Computed values

crystal	system	method	remark	energy of the transition state with respect to the separated reactants [eV]	E<sub>TS</sub> − E<sub>IS</sub>, with the adsorbed state as initial state (IS) [eV]	E<sub>TS</sub>(inhibited) − E<sub>TS</sub>(uninhibited), each at its best site [eV]	final-state energy with products adsorbed, relative to reactants at infinite separation [eV]
methylated amorphous SiO<sub>2</sub> as a model for SiOCH, with 2.8 Si–CH<sub>3</sub> nm⁻² and 1.4 OH nm⁻²	reaction O-H* + Ta(NtBu)(NMe2)3 → O-Ta(NHtBu)(NMe2)3* (Ta(NtBu)(NMe2)3 = (tert-butylimido)tris(dimethylamido)tantalum) at a full inhibitor layer of (dimethylamino)trimethylsilane (bound by SiMe3(NMe2) + H* → SiC3H9* + C2H7N; 0.7 per nm²), 1.45 nm² cell	HSE06-D3(BJ)//r2SCAN+rVV10	not checked against measurements; one patch of a glass that a learned potential made; the slab may have a lower form	0.02	1.11	0.85	-1.44